DFT-HSE06 run on In₃Sr₂ [Fdd2, No. 43], (100) slab, 11.3 Å slab finished: calculated VBM–CBM gap = 0.00 eV
DFT-HSE06 run on O₄TlW [Cmmm, No. 65] finished: calculated VBM–CBM gap = 0.00 eV
DFT-HSE06 run on BiAlTe3 [P21/m], (010) surface, 8.3 Å film finished: calculated VBM–CBM gap = 1.54 eV
DFT-r2SCAN run on Zr2ZnN [Cmcm], (001) surface, 6.6 Å film finished: calculated VBM–CBM gap = 0.00 eV